According to r2SCAN, orthorhombic Al8SiCN4S2 [Amm2, no. 38] (-1.5% strain applied along the [100] axis) has a longest Si–neighbour distance in the first coordination sphere of 2.281 Å and an average lateral strain of 0.434 %.

At the r2SCAN level, orthorhombic PbSi5 [Fmm2, no. 42] (-3% strain applied along the [100] axis) shows a longest Si–neighbour distance in the first coordination sphere of 2.616 Å and an average lateral strain of 0.895 %.

According to r2SCAN, orthorhombic SiO2 (silica) [P212121, no. 19] ((010)-plane biaxial strain: +1%) has a longest Si–neighbour distance in the first coordination sphere of 1.613 Å.

At the r2SCAN level, monoclinic Zr4Ta2SiC4 [C2/m, no. 12] (under 4 GPa pressure) shows a longest Si–neighbour distance in the first coordination sphere of 2.513 Å and a relative volume variation of -2.097 %.

At the r2SCAN+D3(BJ) level, triclinic C3H6Cl6Si3 [P-1, no. 2] (under 0.5 GPa pressure) shows a longest Si–neighbour distance in the first coordination sphere of 2.066 Å and a relative volume variation of -4.938 %.

According to r2SCAN, MgSiO3 [P21/c] (+3% biaxial strain in the (100) plane) has a longest Si–neighbour distance in the first coordination sphere of 1.674 Å and an ε⊥ (normal to the (100) plane) of -1.298 %.

At the r2SCAN level, orthorhombic TaSi3C4 [Amm2, no. 38] (under 12 GPa pressure) shows a longest Si–neighbour distance in the first coordination sphere of 1.922 Å and a relative volume variation of -5.023 %.

According to HSE06, orthorhombic beryllium silicon nitride ((010)-plane biaxial strain: -1.5%) has a longest Si–neighbour distance in the first coordination sphere of 1.734 Å and an ε⊥ (normal to the (010) plane) of 0.703 %.